trigonal niobium sulfide (NbS<sub>2</sub>) (P-3m1) | GFN1-xTB (tight binding) | lowest zone-centre optic mode frequency (negative when imaginary) 136.9 1/cm
orthorhombic BN (Fmm2), -2.4% biaxial strain in the (010) plane | rev-vdW-DF2 | lowest zone-centre optic mode frequency (negative when imaginary) 727.5 1/cm
trigonal Ga<sub>2</sub>AlSbAs<sub>2</sub> (P3m1), -1% uniaxial strain along [11-20] | PBE | lowest zone-centre optic mode frequency (negative when imaginary) 48.02 1/cm
rhombohedral ordered Sc<sub>0.25</sub>Al<sub>0.25</sub>Ga<sub>0.5</sub>N (R3m), -0.8% biaxial strain in the (0001) plane | PBE | lowest zone-centre optic mode frequency (negative when imaginary) 114.5 1/cm | average ε<sub>∞</sub> 8.205 | directionally averaged long-wavelength refractive index 2.864
rhombohedral B<sub>6</sub>P (R-3m), at 3 GPa | r2SCAN | lowest zone-centre optic mode frequency (negative when imaginary) 344.1 1/cm
trigonal magnesium zinc oxide (MgZn<sub>2</sub>O<sub>3</sub>) (P3m1), -3% biaxial strain in the (0001) plane, other dimensions held | PBEsol | lowest zone-centre optic mode frequency (negative when imaginary) 48.44 1/cm
Zn4S3Se (Pm) | r2SCAN | lowest zone-centre optic mode frequency (negative when imaginary) 61.61 1/cm | average ε<sub>∞</sub> 5.681 | directionally averaged long-wavelength refractive index 2.384
rhombohedral ordered Mg<sub>0.5</sub>Cd<sub>0.25</sub>Zn<sub>0.25</sub>Se (R-3m) | RPBE | lowest zone-centre optic mode frequency (negative when imaginary) 46.01 1/cm
trigonal Ti<sub>2</sub>VCN<sub>2</sub> (P3m1) | PET-OMAD-S (machine-learned potential) | lowest zone-centre optic mode frequency (negative when imaginary) 169.2 1/cm
wurtzite ZnTe (P6<sub>3</sub>mc) | PBE+D3(BJ) | lowest zone-centre optic mode frequency (negative when imaginary) 36.61 1/cm
Al4SbP3 (P-43m), +2% uniaxial strain along [001], other dimensions held | MACE-MPA-0+D3(BJ) (machine-learned potential) | lowest zone-centre optic mode frequency (negative when imaginary) 99.78 1/cm
Li5TiNAs2 (P4/mmm) | MACE-MPA-0 (machine-learned potential) | lowest zone-centre optic mode frequency (negative when imaginary) -284.5 1/cm
monoclinic ordered In<sub>0.4</sub>Ga<sub>0.6</sub>As (C2) | r2SCAN+SOC | lowest zone-centre optic mode frequency (negative when imaginary) 73.31 1/cm
B2 PdLi, -1% biaxial strain in the (001) plane | r2SCAN | lowest zone-centre optic mode frequency (negative when imaginary) 384.9 1/cm
W2Se3S, sheet | PET-OMAD-S (machine-learned potential) | lowest zone-centre optic mode frequency (negative when imaginary) 100.4 1/cm
orthorhombic strontium tin oxide (SrSnO<sub>3</sub>) (Imma), -4.5% biaxial strain in the (001) plane, other dimensions held | PBEsol | lowest zone-centre optic mode frequency (negative when imaginary) 106.2 1/cm | average ε<sub>∞</sub> 4.177 | directionally averaged long-wavelength refractive index 2.044